First-principles data

Q: What does r2SCAN+rVV10 give for the etch step (*O)SiF3 + ClF3(g) → *OClF2 + SiF4(g) (ClF3 breaking the last Si-O back bond; once the site has reacted with 2 HF) on amorphous SiO2 with 4.1 F per nm² (at the Si that starts bonded to F at 1.56, F at 1.57, F at 1.57 and O at 1.60 Å, whose 1.60 Å bond breaks, 1.45 nm² cell) (remark: one patch of a glass that a learned potential made; one site of one small amorphous model; the surface is metastable, as it has a lower form)?
A: The Si-F distance at the transition state (a bond that the reaction forms) is 1.67 Å, the O-Cl distance at the transition state (a bond that the reaction forms) is 2.06 Å, the scissile F–Cl bond length in the transition structure is 2.21 Å and the scissile Si–O bond length in the transition structure is 1.86 Å.

Q: What does r2SCAN+rVV10 give for the etch step (*Si)SiF3 → *SiF + SiF2(g) (SiF2 leaving; once the site has reacted with 2 HF) on (110)-oriented silicon in which every top surface atom carries one H atom (lateral cell size: 1.25 nm²)?
A: The Si-F distance at the transition state (a bond that the reaction forms) is 2.07 Å, the scissile Si–F bond length in the transition structure is 1.77 Å, the scissile Si–Si bond length in the transition-state geometry is 2.77 Å and the lower limit on the imaginary-mode frequency νi at the saddle point is 238 1/cm.